Simulation summary

crystal & space group & case & theory & remark & surface energy γ [J/m^2] \\
\hline
AuAl & P4/nmm & (100)-oriented surface, 10.6 Å film & rMS-RPBEl & doubtful: it includes the strain energy of another functional's geometry & 1.10 \\
Cu$_2$CdSiS$_3$Se & Cm & (010)-oriented surface, 7.7 Å film & HISS & doubtful: it includes the strain energy of another functional's geometry & 0.53 \\
Ba2Sr2P2O & I4/mmm & (100) surface, 12.1 Å film & DFT (PBEsol) & - & 0.82 \\
GaAl$_2$AsSb$_2$ & Cm & (010)-oriented surface, 4.2 Å film & hybrid DFT (HSE06) & - & 0.51 \\
Na$_4$HgP$_2$ & R$\bar{3}$m & (11$\bar{2}$0)-oriented surface, 7.5 Å film & DFT (PBEsol) & - & 0.42 \\
Cd3SSe2 & P63mc & (10-10) surface, 7.3 Å film & DFT (r2SCAN) & - & 0.34 \\
Mg$_2$Sn$_5$ & P4/mbm & (100)-oriented surface, 15.6 Å film & WC & doubtful: it includes the strain energy of another functional's geometry & 0.60 \\
CaY2Te3 & P-3m1 & (11-20) surface, 8.7 Å film & hybrid DFT (HSE06) & doubtful: it includes the strain energy of another functional's geometry & 0.69 \\
Sc$_2$NiAs & Amm2 & (010)-oriented surface, 7.3 Å film & r²SCAN+rVV10 & - & 1.86 \\
Cs2GeBr6 & Fm-3m & (110) surface, 11.3 Å film & PBEsol+D3 & doubtful: it includes the strain energy of another functional's geometry & 0.23 \\
GaVO$_4$ & C2/m & (001)-oriented surface, 12.4 Å film & PET-MAD-S 1.6+D3(BJ) (machine-learned potential) & - & 0.59 \\
Y$_3$Sb$_2$Te & P$\bar{3}$m1 & (11$\bar{2}$0)-oriented surface, 8.6 Å film & DFT (PBEsol) & - & 1.06 \\